Computed values

MgZr2 (No. 139) by r2SCAN meta-GGA → reflectance dip wavelength 520 nm, reflectance R(λ_dip) 56 %
BaSrGe2 (No. 26) by r2SCAN meta-GGA → reflectance dip wavelength 520 nm, reflectance R(λ_dip) 39 %
Sr2MgNi3Ge4 (No. 115) by r2SCAN meta-GGA → reflectance dip wavelength 410 nm, reflectance R(λ_dip) 29 %
Ce2SbO2 (I4/mmm) by r2SCAN meta-GGA → reflectance dip wavelength 400 nm, reflectance R(λ_dip) 20 %
Sr2Zn3In5 (No. 115) by r2SCAN meta-GGA → reflectance dip wavelength 520 nm, reflectance R(λ_dip) 60 %
RuAl4 (No. 8) by r2SCAN meta-GGA → reflectance dip wavelength 670 nm, reflectance R(λ_dip) 46 %
Ni3CuZn4 (I4/mmm) by r2SCAN meta-GGA → reflectance dip wavelength 420 nm, reflectance R(λ_dip) 36 %
Sr3Sc2In9 (No. 71) by r2SCAN meta-GGA → reflectance dip wavelength 490 nm, reflectance R(λ_dip) 52 %